Calculated properties

Ba3Mo2O9 in R-3c, no. 167 was studied in r2SCAN+rVV10, where its net spin moment equals 0.00 μ_B/atom. Within r2SCAN+rVV10, PdSnSe2 in Pmn21 is found to have a net spin moment of 0.00 μ_B/atom. Zr2Co in I4/mcm, no. 140 was studied in DFT-r2SCAN, where its net spin moment equals 0.00 μ_B/atom. Within DFT-HSE06, B3 magnesium sulfide is found to have a net spin moment of 0.00 μ_B/atom. NiRh2Zn3 in P4/mmm, no. 123 was studied in DFT-r2SCAN, where its net spin moment equals 0.00 μ_B/atom. MgPd3Sn in Cmcm, no. 63 was studied in DFT-r2SCAN, where its net spin moment equals 0.00 μ_B/atom. SrZn2Sb2 in P-3m1, no. 164 was studied in DFT-PBEsol, where its net spin moment equals 0.00 μ_B/atom. diniobium carbide in P-3m1, no. 164 was studied in r2SCAN+D4, where its net spin moment equals 0.00 μ_B/atom.